CuIn2 [I41/acd], neutral Cu_In (10-fold site), supercell of 24 atoms, under indium-rich conditions by HSE06 hybrid DFT (remark: doubtful: it includes the strain energy of another functional's geometry) → defect formation enthalpy ΔHf 0.8 eV